First-principles data

Compound; Symmetry; Case; Method; Remark; Isotropic component of the sulfur-33 hyperfine interaction [MHz]; Anisotropic ³³S hyperfine parameter b (A∥ = a + 2b) [MHz]
m-HfO2; -; Ca_Hf–S_O complex, charge +1, spin 1/2, on the O site with 3 Hf at a mean 2.08 Å, about C1 symmetry, nucleus: S with 1 O at 1.64 Å, 2 Hf at 2.50 to 2.60 Å and 1 Ca at 2.68 Å, part of the defect and with the most spin; HSE06; "this charge is never the stable one; the isotropic part lacks core polarization"; 178; 52.2
wurtzite AlN; P63mc; Ge on Al's site next to S on N's site, charge +1, spin 1/2, about Cs symmetry, nucleus: S with 3 Al at 2.23 to 2.27 Å and 1 Ge at 2.34 Å, part of the defect, 2.34 Å from the atom with the most spin; HSE06; "this charge is never the stable one; the isotropic part lacks core polarization"; -0.62; -0.33
cubic BN; #216; O_N–S_N complex, charge +1, spin 1/2, about Cs symmetry, nucleus: S with 4 B at 1.70 to 1.79 Å, part of the defect, 1.7 Å from the atom with the most spin; r²SCAN on HSE06 geometries; "this charge is never the stable one; the isotropic part lacks core polarization"; -15.4; -0.98